Simulation summary

formula	system	theory	remark	mixing energy relative to isostructural BiI3 and SbI3 sheets [meV atom⁻¹]
BiSbI6	2D sheet	PBE	doubtful: the cell and its end members may not have kept one structure	0.394